Calculated properties

When MnH(CO)₅⁻(g) → Mn(CO)₅(g) + H⁻(g) is calculated with ωB97M-V//ωB97X-D3(BJ) (remark: not checked against measurements), the energy of dissociation at 0 K is 2.36 eV.

We ran ωB97M-V//ωB97X-D3(BJ) on the gas-phase release of a singly charged chlorine cation from AlCl₂(AsH₃)⁺ to form AlCl(AsH₃) (remark: not checked against measurements) and found that its energy of dissociation at 0 K is 9.89 eV.

We ran ωB97M-V//ωB97X-D3(BJ) on the gas-phase dissociation RuOF4⁺ → RuF4⁺ + O (remark: not checked against measurements; unsure, as CCSD(T) disagrees; a ground state's spin is unsure) and found that its energy of dissociation at 0 K is 2.58 eV.

When the gas-phase dissociation SiMe3(acac)⁻ → SiMe3 + acac⁻ (acac: acetylacetonato) is calculated with ωB97M-V//ωB97X-D3(BJ) (remark: not checked against measurements), the energy of dissociation at 0 K is 1.84 eV.

We ran ωB97M-V//ωB97X-D3(BJ) on the gas-phase dissociation MoO2F⁻ → MoO2 + F⁻ (remark: not checked against measurements) and found that its energy of dissociation at 0 K is 4.85 eV.

We ran ωB97M-V//ωB97X-D3(BJ) on the gas-phase dissociation BMe2(SiCl3)⁺ → BMe(SiCl3) + CH3⁺ (remark: not checked against measurements) and found that its energy of dissociation at 0 K is 5.00 eV.

When SiF₃I⁻(g) → SiF₂I(g) + F⁻(g) is calculated with ωB97M-V//ωB97X-D3(BJ) (remark: not checked against measurements), the energy of dissociation at 0 K is 4.14 eV.

When the gas-phase dissociation ScCl3(NHMe2)⁻ → ScCl2(NHMe2) + Cl⁻ is calculated with ωB97M-V//ωB97X-D3(BJ) (remark: not checked against measurements), the energy of dissociation at 0 K is 2.38 eV.

When the breakup of the free Ni(C₂H₄)⁺ cation into a neutral Ni atom and the fragment ion C₂H₄⁺ is calculated with ωB97M-V//ωB97X-D3(BJ) (remark: not checked against measurements; unsure, as CCSD(T) disagrees), the energy of dissociation at 0 K is 4.88 eV.

When the gas-phase dissociation TiCl3(NC4H8)⁺ → TiCl2(NC4H8)⁺ + Cl (ligand: pyrrolidino) is calculated with ωB97M-V//ωB97X-D3(BJ) (remark: not checked against measurements; the ion is at best metastable), the energy of dissociation at 0 K is 3.12 eV.

When the gas-phase dissociation CuH(hfac)⁻ → Cu(hfac) + H⁻ (hfac: hexafluoroacetylacetonato) is calculated with ωB97M-V//ωB97X-D3(BJ) (remark: not checked against measurements; the double hybrid and the other functionals disagree), the energy of dissociation at 0 K is 3.87 eV.

When the gas-phase dissociation HfCl2(NEtMe)⁻ → HfCl2 + NEtMe⁻ is calculated with ωB97M-V//ωB97X-D3(BJ) (remark: not checked against measurements), the energy of dissociation at 0 K is 4.19 eV.

When the gas-phase dissociation Cu(C2H4)⁻ (in loosely held pieces) → Cu⁻ + C2H4 is calculated with ωB97M-V//ωB97X-D3(BJ) (remark: not checked against measurements), the energy of dissociation at 0 K is 0.11 eV.

When the gas-phase dissociation ZnMe(CH2SiMe3)⁻ → ZnMe + CH2SiMe3⁻ is calculated with ωB97M-V//ωB97X-D3(BJ) (remark: not checked against measurements; more diffuse functions might bind the anion more; the ion is at best metastable), the energy of dissociation at 0 K is 1.96 eV.

We ran ωB97M-V//ωB97X-D3(BJ) on the gas-phase dissociation SnH2(iPr)⁻ → SnH(iPr)⁻ + H (remark: not checked against measurements) and found that its energy of dissociation at 0 K is 2.80 eV.

When the gas-phase release of a singly charged chlorine cation from SnCl(OH)₂⁺ to form Sn(OH)₂ is calculated with ωB97M-V//ωB97X-D3(BJ) (remark: not checked against measurements), the energy of dissociation at 0 K is 6.51 eV.

We ran ωB97M-V//ωB97X-D3(BJ) on the gas-phase dissociation PtMe2(cod)⁺ → PtMe(cod) + CH3⁺ (cod: 1,5-cyclooctadiene) (remark: not checked against measurements) and found that its energy of dissociation at 0 K is 5.18 eV.

We ran ωB97M-V//ωB97X-D3(BJ) on the gas-phase dissociation Si(CH2tBu)F3⁻ → SiF3 + CH2tBu⁻ (remark: not checked against measurements; the ion is at best metastable; a dipole-bound anion wouldn't show in this basis) and found that its energy of dissociation at 0 K is 3.33 eV.

When the gas-phase dissociation WF3Cl3⁻ → WF2Cl3 + F⁻ is calculated with ωB97M-V//ωB97X-D3(BJ) (remark: not checked against measurements), the energy of dissociation at 0 K is 4.76 eV.

We ran ωB97M-V//ωB97X-D3(BJ) on the gas-phase dissociation Ge(SMe)4⁻ → Ge(SMe)3 + SMe⁻ (remark: not checked against measurements) and found that its energy of dissociation at 0 K is 1.88 eV.

We ran ωB97M-V//ωB97X-D3(BJ) on the gas-phase dissociation AlCpCl2⁻ (rearranged) → AlCl2⁻ + Cp (remark: not checked against measurements) and found that its energy of dissociation at 0 K is 1.67 eV.

When IrH₂Cl₂⁻(g) → IrH₂Cl(g) + Cl⁻(g) is calculated with ωB97M-V//ωB97X-D3(BJ) (remark: not checked against measurements), the energy of dissociation at 0 K is 2.81 eV.

When the unimolecular decomposition BiH⁻ → Bi⁻ + H in vacuum is calculated with ωB97M-V//ωB97X-D3(BJ) (remark: not checked against measurements), the energy of dissociation at 0 K is 2.37 eV.

We ran ωB97M-V//ωB97X-D3(BJ) on the gas-phase reaction In(O)H⁻ → InO⁻ + H (remark: not checked against measurements) and found that its energy of dissociation at 0 K is 1.22 eV.